{"formula": "α-cristobalite SiO2(101) with 4.9 single silanols per nm²", "case": "reaction O-H* + BF3 → O-BF2* + HF (first ligand exchange), 1.63 nm² cell", "xc": "HSE06-D3(BJ)//r2SCAN+rVV10", "remark": "r2SCAN+rVV10 missed its lab check on barriers", "activation barrier (from the adsorbed state) [eV]": 0.69, "transition-state energy (relative to the separated reactants) [eV]": 0.05, "reverse barrier (from the adsorbed products) [eV]": 0.62, "overall barrier (largest rise from any state to a later one, desorption included) [eV]": 0.69}
{"formula": "otherwise chlorine-terminated Ge(001) 2x1 surface", "case": "reaction SbH3(g) → SbH2* + H* (dissociative adsorption) at the two atoms of one dimer (bare Ge and bare Ge), 2.56 nm² surface cell", "xc": "rev-vdW-DF2//r2SCAN+rVV10", "remark": "r2SCAN+rVV10 missed its lab check on barriers", "activation barrier (from the adsorbed state) [eV]": 0.76, "transition-state energy (relative to the separated reactants) [eV]": -0.32, "reverse barrier [eV]": 1.43}
{"formula": "clean niobium (110) surface", "case": "reaction N2H4 → NH2* + NH2* (dissociative adsorption), 1.23 nm² surface cell", "xc": "RPBE//r2SCAN+rVV10", "remark": "r2SCAN+rVV10 missed its lab check on barriers", "activation barrier (from the adsorbed state) [eV]": 0.50, "transition-state energy (relative to the separated reactants) [eV]": -0.32, "reverse barrier [eV]": 3.29}
{"formula": "otherwise clean AlN(10-10) surface", "case": "reaction Ga(CH3)3(g) + NH2* → NH(Ga(CH3)2)* + CH4(g) (exchange with a surface group; the two bonds swap partners) at a surface Al atom, neighbouring N atom carrying H, lateral cell area 1.23 nm²", "xc": "r2SCAN+rVV10", "remark": "not checked against measurements; other bonds change too; the reference surface relaxed to a lower form; the surface rearranged as it relaxed", "activation barrier (from an intermediate) [eV]": 1.77, "transition-state energy (relative to the separated reactants) [eV]": -1.27, "reverse barrier (from an intermediate) [eV]": 1.70}
{"formula": "hydroxylated cubic bixbyite In2O3(111) with 3.4 bridging OH groups per nm²", "case": "reaction O-H* + SiH3(NiPr2) → O-SiH3* + HNiPr2 (first ligand exchange), 1.78 nm² surface cell", "xc": "r2SCAN+rVV10", "remark": "this method missed its lab check on barriers; a barrierless path may exist; a lower path may exist; the saddle may be that of another motion", "activation barrier (from the adsorbed state) [eV]": 0.37, "transition-state energy (relative to the separated reactants) [eV]": -0.47, "reverse barrier (from the adsorbed products) [eV]": 0.81}
{"formula": "H-Si(111) surface with each top Si atom singly terminated", "case": "etch step (*Si)3Si• + C2F6(g) → (*Si)3SiF + CF3(CF2)(g) (the dangling bond taking F from C2F6), 1.15 nm² surface cell", "xc": "RPBE//r2SCAN+rVV10", "remark": "r2SCAN+rVV10 missed its lab check on barriers; semilocal DFT tends to lower or remove radicals' barriers", "activation barrier (from the adsorbed state) [eV]": 1.02, "transition-state energy (relative to the separated reactants) [eV]": 1.06, "reverse barrier (from the adsorbed products) [eV]": 1.47, "overall barrier (largest rise from any state to a later one, desorption included) [eV]": 1.06}
{"formula": "β-Si3N4(0001) terminated with 6.0 NH2 and 6.0 NH groups per nm²", "case": "reaction N-H* + Ta(NtBu)(NEt2)3 → N-Ta(NHtBu)(NEt2)3* (addition across a double bond), 1.50 nm² supercell", "xc": "RPBE//r2SCAN+rVV10", "remark": "not checked against measurements", "activation barrier (from the adsorbed state) [eV]": 2.56, "transition-state energy (relative to the separated reactants) [eV]": 3.17, "reverse barrier [eV]": -0.08, "overall barrier (largest rise from any state to a later one) [eV]": 3.25}
{"formula": "bare p(2×2)-reconstructed Si0.5Ge0.5(100) with buckled dimers", "case": "etch step PF3(g) → F (on 1 Si) + PF2 (on 1 Ge) (PF3 breaking its P-F bond), 1.22 nm² surface cell", "xc": "rev-vdW-DF2//r2SCAN+rVV10", "remark": "not checked against measurements; a higher saddle may lie on the way; one random arrangement of the alloy", "activation barrier (from the adsorbed state) [eV]": 0.45, "transition-state energy (relative to the separated reactants) [eV]": -0.21, "reverse barrier [eV]": 1.06}
{"formula": "hydroxylated wurtzite ZnO(0001) surface with a bridging OH density of 5.6 nm⁻²", "case": "reaction O-H* + SiH3(NiPr2) → O-SiH3* + HNiPr2 (first ligand exchange), 1.08 nm² surface cell", "xc": "rev-vdW-DF2//r2SCAN+rVV10", "remark": "r2SCAN+rVV10 missed its lab check on barriers; a barrierless path may exist; a higher saddle may lie on the way; other bonds change too; the polar slab has an unscreened field", "activation barrier (from the adsorbed state) [eV]": 0.15}
{"formula": "m-HfO2(-111) carrying 2.3 terminal OH/nm², 2.3 bridging OH/nm² and 2.3 H2O/nm²", "case": "reaction O-H* + ZrCp(NMe2)3 → O-Zr(C5H5)(NMe2)2* + HNMe2 (first ligand exchange), 1.31 nm² surface cell", "xc": "HSE06-D3(BJ)//r2SCAN+rVV10", "remark": "r2SCAN+rVV10 missed its lab check on barriers", "activation barrier (from the adsorbed state) [eV]": 0.20, "transition-state energy (relative to the separated reactants) [eV]": -1.04, "reverse barrier (from the adsorbed products) [eV]": 0.38}
{"formula": "clean (110) facet of GaAs", "case": "etch step COF2(g) → COF (on 1 As) + F (on 1 Ga) (COF2 breaking its C-F bond), 1.35 nm² surface cell", "xc": "rev-vdW-DF2//r2SCAN+rVV10", "remark": "not checked against measurements; the path starts from an adduct; the saddle covers only a later part of the step", "activation barrier (from the adsorbed state) [eV]": 0.02, "transition-state energy (relative to the separated reactants) [eV]": -0.32, "overall barrier (largest rise from any state to a later one) [eV]": 0.02}